Q: What does r2SCAN give for a (110) slab of Mg4TiN4 in #63?
A: The surface energy is 1.4 J/m².

Q: What does r2SCANh give for Ag24(NO4)(PO4)7 in #197?
A: The formation energy is -1.1 eV per atom.